DFT results

## alpha-quartz SiO₂, Pt_Si, net spin 2 μB at charge 0 and 1 μB at charge -1
HSE06 results
remark: such values missed their lab check
relaxation energy in charge state 0, from the equilibrium geometry of charge state -1: 1.01 eV
relaxation energy in charge state -1, from the equilibrium geometry of charge state 0: 1.02 eV

## bare TiN(100), Si atom (bonded to H and 3 N, and to N of the surface) of intact adsorbed SiH(NMe2)3, coverage 0.86 per nm²
r²SCAN ΔSCF on r²SCAN+rVV10 geometries results
remark: its lab check passed, but had no case like this; the hole is probably overscreened in this small cell
Si 2p3/2 BE (vs. E_F, one-point calibration to experiment): 102.33 eV

## CH₃CC* dissociation into CH₃C* and C* on Ru(0001)
harmonic transition-state theory on rev-vdW-DF2 results
remark: this method missed its lab check on barriers
log10(k_1/s⁻¹), forward step, T = 200 °C: 3.1
log10(k_1/s⁻¹), forward step, T = 300 °C: 4.8
log10(k_1/s⁻¹), forward step, T = 400 °C: 6.0
base-10 logarithm of the per-site reverse rate constant in s⁻¹ at 300 °C and unit coverages: 1.4

## amorphous In-Ga-Zn oxide (In:Ga:Zn = 1:3:6), O atom (bonded to 4 Zn; 3.45 Å from the defect) at interstitial H (charge -1; as a hydroxyl; nearest metals Zn at 2.5 Å, Zn at 2.5 Å, Zn at 2.6 Å, Zn at 2.8 Å and Zn at 3.0 Å)
LAK on r²SCAN geometries results
remark: such values missed their lab check; a learned potential made the glass; it may ionize in a larger cell; metals trap two of the electrons, and in HSE06 such forms are almost never as stable as charge +1
electric quadrupole coupling constant C_Q of the O-17 nucleus: -2.38 MHz

## monoclinic HfO₂ in P2₁/c, no. 14, Co_Hf, net spin 2 μB at charge +1 and 3 μB at charge 0, in a metastable form at charge 0
HISS results
remark: the same atoms are lower as another defect; the spin is unsure; a lower electronic state was found
generalised configuration coordinate offset ΔQ between the +1 and 0 charge states: 2.24 amu^½ Å
maximum ionic displacement between the +1 and 0 charge states: 0.23 angstrom

## Cl-covered Si(001)-2×1 with rebonded SB steps, reaction H2(g) + Cl* → H* + HCl(g) (exchange with a surface group; the two bonds swap partners) at a surface Si atom that is rebonded to a step, 4.73 nm² cell
ωB97M-V//r²SCAN+rVV10 results
remark: not checked against measurements
transition-state energy relative to the adsorbed state: 2.11 eV
transition-state energy relative to the separated reactants: 1.97 eV
reverse barrier from the adsorbed products: 1.25 eV

## non-crystalline In-Ga oxide of metal composition In:Ga = 1:1, O atom (neighbours Ga at 1.87 Å (which has 4 O), Ga at 1.88 Å (4 O), Ga at 1.91 Å (3 O); 3.16 Å from the defect) at an O vacancy (charge 0; the missing O was bonded to 2 In and 1 Ga; nearest metals Ga at 1.5 Å, In at 1.7 Å, In at 2.7 Å, Ga at 3.1 Å and Ga at 3.2 Å)
r²SCAN results
remark: not checked against measurements; a learned potential made the glass; with the core hole its sign may differ
ΔE_B(O 1s, initial state) with respect to the pristine-film O average: 0.45 eV
defect-induced initial-state shift in the O 1s binding energy of the same atom: -0.39 eV

## a free-standing (101) film of 5 cation layers cut from anatase (I41/amd) TiO2, bare
one-shot HSE06 on r²SCAN+rVV10 orbitals and geometries results
remark: not checked against measurements
surface energy σ (mean of both faces): 0.58 J/m²

## reaction Co(cyclo[CCHCHCHCH])(Cp)* → Co(Cp)* + cyclo[CCHCHCHCH]* on Co(0001)
r²SCAN+rVV10//rev-vdW-DF2 results
remark: the same calculation in rev-vdW-DF2 missed its lab check; its magnetic state may differ from rev-vdW-DF2's; the saddle has no imaginary mode on a rigid slab; the top lies below the separated reactants or products
barrier height from the adsorbed reactant to the transition state: 0.72 eV

## non-crystalline In-Ga oxide of metal composition In:Ga = 3:1, O atom (bonded to 3 In; 3.07 Å from the defect) (the lower in coupling of 2 such) at interstitial H (charge -1; as H on metal; nearest metals In at 1.9 Å, In at 2.0 Å, Ga at 3.0 Å, In at 3.1 Å and In at 3.4 Å)
LAK on r²SCAN geometries results
remark: such values missed their lab check; a learned potential made the glass; usually not the lowest form at this charge; includes a lasting rearrangement of the glass
electric quadrupole coupling constant C_Q of the O-17 nucleus: 4.31 MHz

## GeAsSe in Pnna, no. 52, Niᵢ, with the pure elements as reservoirs
rev-vdW-DF2 with HSE06 band edges results
remark: a lower state may be missing; not checked against measurements
formation energy for E_F in the middle of the band gap: 0.66 eV
defect charge state q (E_F at midgap): 0.00 e

## amorphous Si₃N₄ surface with 4.3 NH₂ nm⁻² and 4.3 NH nm⁻², reaction [C5H7O2]* + Mo(MeCp)(CO)2(NO) → [C5H7O2]Mo(MeCp)(CO)(NO)* + CO (Mo(MeCp)(CO)2(NO) = dicarbonyl(methylcyclopentadienyl)(nitrosyl)molybdenum) at a full inhibitor layer of acetylacetone (enol) (bound by Hacac + NH2* → C5H7O2* + NH3; 3.4 per nm²), 1.16 nm² cell
optB88-vdW//r²SCAN+rVV10 results
remark: not checked against measurements; from a constrained structure, not a true saddle; its edge-sharing tetrahedra may be unusually reactive; one patch of a glass that a learned potential made; the slab has a lower form
transition-state energy relative to the separated reactants: 0.81 eV
ΔE‡ (from the adsorbed state): 1.63 eV

## gas-phase dissociative electron attachment e⁻ + AlH2(OtBu) → AlH2⁻ + OtBu
CCSD(T)//ωB97X-D3(BJ) results
remark: not checked against measurements
0 K thermochemical threshold energy: 3.99 eV

## Ir in Fm3̄m, no. 225, tantalum on the iridium sublattice at the γ_us configuration for (111) slip by 1/6[112̄]
PBEsol on r²SCAN geometries results
remark: not checked against measurements
ΔE_seg (site adjacent to the fault plane, nearest position, negative = segregation favored): -0.055 eV
minimum segregation energy among sites near the fault, negative if attractive: -0.179 eV

## fifth intermediate in the aqueous cleavage of the Si-N bond of Si(NH2)2(OH)-NHSiH3 (a cluster model of silicon nitride) by acetic acid, 3 further explicit waters, etchant at 1 mol/L, associative path; at this point: adduct
B3LYP-D4/C-PCM results
length of the Si–N bond to the leaving group: 1.939 angstrom

## Cu adatoms on Cu(111), 0.9 nm² cell
rev-vdW-DF2 results
remark: lies above a mixture of thinner and denser layers in rev-vdW-DF2
work function at a coverage of 11.1 per nm²: 4.68 eV
Δq_Bader per adsorbate (mean, negative for electron gain) at 11.1 nm⁻²: -0.02 e
work function at a coverage of 13.3 per nm²: 4.79 eV
Δq_Bader per adsorbate (mean, negative for electron gain) at 13.3 nm⁻²: -0.02 e
work function at a coverage of 15.5 per nm²: 4.88 eV
Δq_Bader per adsorbate (mean, negative for electron gain) at 15.5 nm⁻²: -0.02 e

## 4H-SiC(0001), with one H on each top Si atom, etch step (*C)3SiH + CH3(g) → (*C)3Si• + CH4(g) (CH3• taking H), 0.98 nm² cell
HSE06-D3(BJ)//r²SCAN+rVV10 results
remark: not checked against measurements; on the hexagonally stacked one of this polytype's two terraces
pre-reaction adsorption energy (negative = favorable): -0.12 eV
energy of the separated products relative to the separated reactants: -0.77 eV
reaction energy ΔE_r (free reactants to adsorbed products, desorption excluded): -0.90 eV
desorption energy of the gas-phase product: 0.13 eV

## low-density amorphous InGaZnO₄ (5.53 g/cm³), O atom (of a hydroxyl; neighbours Zn at 1.93 Å (which has 4 O), Zn at 1.98 Å (5 O); H at 0.973 Å; 0.97 Å from the defect) at interstitial H (charge -1; as a hydroxyl; nearest metals Zn at 2.4 Å, Zn at 2.6 Å, In at 2.8 Å, Zn at 3.2 Å and In at 3.3 Å)
HSE06 ΔSCF on r²SCAN geometries results
remark: a learned potential made the glass; metals trap two of the electrons, and in HSE06 such forms are almost never as stable as charge +1; without the cell's charged background, about 0.2 eV higher per unit of positive charge
O 1s binding energy relative to the average for oxygen in the defect-free film: 0.59 eV

## gaseous Co(SiH3)(CO), name: carbonyl(silyl)cobalt
ωB97M-V//ωB97X-D3(BJ) results
remark: not checked against measurements; the double hybrid and the other functionals disagree; spin-contaminated
VDE of the anion: 1.69 eV

## surface reaction Si₃H₈_ads → SiH₃SiHSiH₃_ads + H_ads on CoSi(100), Co/Si termination
harmonic transition-state theory on RPBE//rev-vdW-DF2 results
remark: it probably has a faster way to split; no saddle was found on the path
base-10 logarithm of the per-site reverse rate constant in s⁻¹ at 300 °C and unit coverages: 7.7
log10 of the probability of reaction per surface impingement from the gas at 300 °C: 0.0

## the reaction Zn(N(CH3)2)(C2H5)* → Zn(C2H5)* + N(CH3)2* on Mo(110)
RPBE//rev-vdW-DF2 results
remark: only an estimate, as no saddle converged
barrier height from the adsorbed reactant to the transition state: 0.21 eV
apparent activation energy relative to the gas-phase reactant: -1.16 eV

## AlN, K_Al, in the growth that favours it most, with chemical potentials relative to the elements of 0 eV for K and -2.23 eV for Al
r²SCAN with HSE06 band edges + a polaron self-interaction correction results
remark: not converged with the cell's size; not checked against measurements
E_form at the VBM (q = -1): 8.87 eV

## the gas-phase addition WO2Cl2 + Si2H6 → WO(SiH3O)(SiH3)Cl2
transition-state theory with Eckart tunneling on ωB97M-V//ωB97X-D3(BJ) results
remark: not checked against measurements; may be far slower at low pressure
log10 of the ratio of reaction rate to collision rate at 100 °C in the high-pressure limit: -21.7
log10 of the ratio of reaction rate to collision rate at 200 °C in the high-pressure limit: -18.3
log10 of the ratio of reaction rate to collision rate at 300 °C in the high-pressure limit: -16.1
log10 of the ratio of reaction rate to collision rate at 400 °C in the high-pressure limit: -14.5

## amorphous Al₂O₃ with 7.2 OH/nm², MoO2Cl2 adsorbed on a full inhibitor layer of hexanethiol (bound by HexSH + OH* → C6H13S* + H2O; 4.5 per nm²), less one molecule per cell,, 1.11 nm² cell
optB88-vdW//r²SCAN+rVV10 results
remark: not checked against measurements; includes a rearrangement of the surface; one patch of a glass that a learned potential made; the slab has a lower form
E_ads of the molecule (negative = bound): -0.65 eV